Computed values

Task: estimate the r2SCAN result for tetragonal LiLaMg2 [P4/nmm, No. 129].
Answer: E_form -0.10 eV atom⁻¹

Task: estimate the r2SCAN result for the (10-2) surface of monoclinic CaAgI3 [C2/m, No. 12].
Answer: surface formation energy 0.09 J/m^2

When SnO (P4/nmm) is measured, the smallest direct gap is 2.5 eV.
Q: What does r2SCAN+rVV10 give for orthorhombic SnO [Pbca, No. 61]?
A: The calculated E_g^dir is 2.07 eV.

Task: estimate the r2SCAN result for the (110) surface of monoclinic Na2BiSbSe4 [C2, No. 5].
Answer: surface formation energy 0.22 J/m^2

Q: What does r2SCAN+rVV10 give for trigonal Mg3SbAs [P3m1, No. 156]?
A: The E_form is -0.60 eV atom⁻¹.

Q: What does r2SCAN give for cubic LiRu2O4 [Fd-3m, No. 227]?
A: The B_0 is 136 GPa.

Q: What does HSE06 give for tetragonal Be6SnTe8 [P-42m, No. 111]?
A: The calculated E_g^dir is 0.95 eV.

Q: What does r2SCAN+rVV10 give for the (110) surface of Au3TaTe4 [P-43m]?
A: The surface formation energy is 0.55 J/m^2.

Q: What does r2SCAN give for the (111) surface of orthorhombic Ni5Si3 [Amm2, No. 38] (nonmagnetic calculation)?
A: The surface formation energy is 1.23 J/m^2.

Task: estimate the HSE06+D3 result for rhombohedral Na4Pb2Sb2IBr [R3m, No. 160].
Answer: calculated bandgap 1.05 eV

Q: What does scattering in proportion to the density of states in r2SCAN with spin-orbit coupling give for rhombohedral ordered Hg0.5Cd0.5Te [R3m, No. 160] (temperature: 300, doping: 20)?
A: The p-type Seebeck coefficient S (10²⁰ cm⁻³, 300 K, DOS-proportional scattering) is 19 uV/K.

Q: What does HSE06 give for orthorhombic BeSnN2 [Pna2_1, No. 33]?
A: The calculated bandgap is 2.56 eV.

Task: estimate the r2SCAN result for orthorhombic Fe2Co7Al2B8 [Imm2, No. 44].
Answer: mass density 6.86 g/cc, decomposition energy (negative if stable) 31 meV/atom, crystal binding energy relative to isolated atoms 5.51 eV atom⁻¹ and D(E_F) 0.31 per eV per atom

Q: What does r2SCAN+rVV10 give for tetragonal Sr2LaO3 [I4/mmm, No. 139]?
A: The polarization contrast in reflectance at 633 nm is 9 points, the mean interband contribution to Im ε between 800 and 2500 nm is 1.3, the mean absorption cross section per unit volume of a small sphere in water at wavelengths from 700 to 1350 nm is 44.5 μm² per μm³ and the mean absorption cross section per unit volume of a small sphere in water at wavelengths from 400 to 700 nm is 13.0 μm² per μm³.

Q: What does r2SCAN+rVV10 give for tetragonal CdGa2GeAs4 [I-42m, No. 121] (temperature: 300)?
A: The c-axis lattice thermal conductivity at room temperature from the Boltzmann transport equation with r2SCAN is 12.13 W/mK.

Task: estimate the r2SCAN+U result for orthorhombic Ba6Sr4Mg2Ga2OsTa2W3O30 [Immm, No. 71].
Answer: Young modulus 224 GPa